Computed values

| crystal | symmetry | case | lab value | method | remark | result |
|---|---|---|---|---|---|---|
| orthorhombic NbW2MoSe8 | Pmm2 | substitutional phosphorus impurity at the selenium site (PSe) (site 1 of 4), 1 in 16 | - | r2SCAN+D3(BJ) | - | substitution energy 1.31 eV |
| orthorhombic NbPt2 | Immm | (010) surface, 6.0 Å film | - | DFT-PBE | - | E_vac − EF 4.47 eV |
| 9R-zinc sulfide | - | (11-20) surface, 3.7 Å film | - | DFT (LDA) | - | surface energy σ 0.53 J m⁻² |
| rhombohedral CuAl | R-3m | - | CuAl (C2/m): formation enthalpy = -0.212 eV/atom (298 K) | DFT-r2SCAN | - | enthalpy of formation -0.12 eV per atom |
| tetragonal Ba3Si4 | P42/mnm | substitutional cesium impurity at the barium site (CsBa) (site 2 of 3), 1 in 12 | - | PBEsol+D3(BJ) | doubtful | cell spin magnetic moment 0.336 μ_B; maximum spin magnetic moment on a single atom 0.042 μ_B |
| monoclinic HfNb2VO8 | P2/m | - | - | DFT-r2SCAN | doubtful: it includes the strain energy of another functional's geometry | enthalpy of formation -3.10 eV per atom |
| YAl3N4 | C2/m | Cd substituting for Al (6-fold site), 1 in 12 | - | DFT-PBE | - | unit-cell edge length a 10.19 Å; b lattice parameter 3.051 Å; c-axis lattice parameter 5.564 Å; mean dopant–neighbour distance over the 6 closest atoms 2.367 Å; volume change per atom 2.602 % |
| rhombohedral WTiC2 | R-3m | (10-10) surface, 5.3 Å film | - | DFT-PBE | - | average DOS within approximately ±0.2 eV of the Fermi level 0.469 states/eV per atom |